First-principles data

DFT-PBEsol gives the open ledge with line direction [11-2] on the (111)-oriented surface of CoSi2 (cobalt disilicide) (CaF2 structure, single-trilayer step on unreconstructed (597) vicinal, complete Si/Co/Si terraces of width 13.2 Å, minimum-energy PBEsol edge termination at the center of the chemical potential window, 5-coordinate Si as its least coordinated site, 1 additional Si per edge repeat compared with bulk plus terraces) (remark: rough, as it depends on the slab's thickness; such dipoles came out smaller than the few measured ones) a step-edge dipole p_step per unit cell along the step (positive if the work function drops) of 0.259 D.

LDA on rescaled PBEsol geometries predicts that the open ledge with line direction [1-100] on the (0001)-oriented surface of Ti (titanium) (P63/mmc, No. 194) (vicinal (1 1 -2 11), 8.0 Å terraces, step height 1 ML, no reconstruction, avg. of 2 alternating steps) (remark: such dipoles came out smaller than the few measured ones) has a step-edge dipole p_step per unit cell along the step (positive if the work function drops) of 0.701 D.

LDA on rescaled PBEsol geometries predicts that the open step along [11-2] on the (111) surface of Co (Fm-3m) (unreconstructed, one layer high, from the vicinal (243) surface with terraces 7.3 Å wide) (remark: such dipoles came out smaller than the few measured ones) has a step-edge dipole p_step per unit cell along the step (positive if the work function drops) of 0.406 D.

r²SCAN+rVV10 on rescaled PBEsol geometries gives the step running along the [010] direction on the (100) facet of Pt (platinum) (Fm-3m, No. 225) (obtained from the unreconstructed stepped (301) surface with single-layer steps and 5.9 Å terraces) (remark: such dipoles came out smaller than the few measured ones) a step-edge dipole p_step per unit cell along the step (positive if the work function drops) of 0.178 D.